{"compound": "Al2CO", "space_group": "R-3m", "method": "SCAN+rVV10", "me* [m_0]": 0.30}
{"compound": "Ru₃MnSc₂Si₄", "space_group": "C222, no. 21", "method": "r2SCAN meta-GGA", "average DOS within approximately ±0.4 eV of the Fermi level [states/eV per atom]": 0.520, "degree of spin polarisation around EF [%]": -8.64, "highest phonon frequency at q = 0 for the cell used in the calculation [cm⁻¹]": 470.7, "maximum atom-resolved spin moment [Bohr magnetons]": 3.053, "ScMn₂Si₂–ScRu₂Si₂ mixing energy (I4/mmm endmembers as reference) [meV atom⁻¹]": 16.45}
{"compound": "CrReB₂", "space_group": "Amm2, no. 38", "method": "WC", "calculated band gap [eV]": 0.0}
{"compound": "ZnPdLaCa", "space_group": "F4̄3m, no. 216", "method": "DFT (PBEsol)", "θD^el [K]": 220.8}
{"compound": "BiAl₂SbTe₄", "space_group": "P2/m, no. 10", "method": "AM05", "average volume per atom [Å³ per atom]": 27}
{"compound": "WMgCl₆", "space_group": "R3̄, no. 148", "method": "MACE-MPA-0 (machine-learned potential)", "heat of formation [eV atom⁻¹]": -1.2}
{"compound": "CoCdOS", "space_group": "P4/nmm, no. 129", "method": "PBEsol+SOC", "average DOS within approximately ±0.2 eV of the Fermi level [states/eV per atom]": 0.634, "maximum atom-resolved spin moment [Bohr magnetons]": 0.714, "max. abs. orbital moment on a single atom [Bohr magnetons]": 0.027}
{"compound": "γ′-gallium(II) selenide", "system": "(0001) biaxial strain, ε = -3%", "method": "PBEsol+D3", "total energy per atom referenced to zero strain [meV atom⁻¹]": 16.77, "average in-plane stress (tensile positive) [GPa]": -3.882}
{"compound": "Ru₂HfSi", "space_group": "Fm3̄m, no. 225", "method": "DFT-LDA", "average volume per atom [Å³ per atom]": 14}
{"compound": "Au₂NbTaLa", "space_group": "I4̄m2, no. 119", "method": "DFT (PBEsol)", "average DOS within approximately ±0.2 eV of the Fermi level [states/eV per atom]": 1.218}
{"compound": "Cd2GeSe4", "space_group": "I-42m", "system": "+2.4% biaxial strain in the (001) plane", "method": "DFT (PBEsol)", "total energy per atom referenced to zero strain [meV atom⁻¹]": 2.434, "average in-plane stress (tensile positive) [GPa]": 0.599}
{"compound": "Au₈Ni", "space_group": "I4/mmm, no. 139", "method": "HSE06 hybrid DFT", "lowest zone-centre optic mode frequency (negative when imaginary) [cm⁻¹]": 60.91}